Simulation summary

Task: estimate the GGA-PBE result for PtZrSi (F-43m, cubic) (remark: without LO-TO splitting).
Answer: top zone-centre optical mode 256 cm^-1

Task: estimate the rVV10 result for WMoTe4 (P21/m) (-1.2% biaxial strain in the (001) plane).
Answer: distance from Te to its farthest first-shell neighbor 2.859 Å and lattice strain perpendicular to the (001) planes 1.793 %